Calculated properties

| Formula | Symmetry | System | Functional | Remark | Result |
|---|---|---|---|---|---|
| Mo4W5 | P-3m1 | +1.5% shear strain between [1-100] and [0001] | EAM (force field) | - | lowest optical phonon at the zone centre (negative if imaginary) 114.1 cm⁻¹ |
| HfZr2C3 | P3m1 | -1.6% biaxial strain in the (0001) plane | SevenNet-l3i5 (machine-learned potential) | without LO-TO splitting | highest zone-center phonon frequency 574 cm⁻¹ |